tetragonal Ta3Si (I-4)
functional: DFT-PBEsol
density of states within about 0.4 eV of the Fermi level: 0.666 states/eV per atom